Q: What does r2SCAN+rVV10 give for polar orthorhombic (Pca21) ZrO2 with Tm on 18.8% of the cation sites and compensating vacancies on 4.69% of the O sites (stress-free, one quasi-random Zr26Tm6O61 cell) (remark: the polar phase is strongly distorted)?
A: The mean BEC of Tm is 3.91 e, the mean BEC of Zr is 5.29 e and the mean BEC of O is -2.64 e.